Simulation summary

At the r2SCAN+rVV10 level, monoclinic BiNdRa₂O₆ (space group C2/m) shows a reaction energy for O₂ evolution of 4.52 eV per molecule and a mass loss as O₂ in the first decomposition step of 1.8 %.
At the r2SCAN level, tetragonal Au₂SrO₄ (space group I4₁/a) shows a reaction energy for O₂ evolution of 1.76 eV per molecule and a mass loss as O₂ in the first decomposition step of 7.0 %.
According to r2SCAN, post-perovskite PtCaO₃ (species: O2, start: crystal) has a reaction energy for O₂ evolution of 2.45 eV per molecule and a mass loss as O₂ in the first decomposition step of 5.7 %.
According to r2SCAN, monoclinic Na₂BaO₄ (space group C2/m) (remark: the crystal is unstable) has a reaction energy for O₂ evolution of 1.09 eV per molecule.
At the r2SCAN level, monoclinic Cs₃VO₈C (space group Cm) (remark: the crystal is unstable) shows a reaction energy for O₂ evolution of -0.57 eV per molecule.
According to r2SCAN, monoclinic K₅IO₆ (space group Cm) has a reaction energy for O₂ evolution of 2.92 eV per molecule and a mass loss as O₂ in the first decomposition step of 15.3 %.
According to r2SCAN+rVV10, monoclinic SnMnO₄ (space group P2/c) (species: O2) has a reaction energy for O₂ evolution of 3.56 eV per molecule and a mass loss as O₂ in the first decomposition step of 2.7 %.
According to r2SCAN, orthorhombic W₂Ba₄Na₂O₁₁ (space group Amm2) has a reaction energy for O₂ evolution of 8.76 eV per molecule and a mass loss as O₂ in the first decomposition step of 9.8 %.